Formula & Symmetry & Theory & Formation energy per atom [eV per atom] \\
\hline
tetragonal Au2GaBO4 & I-4 & DFT-r2SCAN & -1.12 \\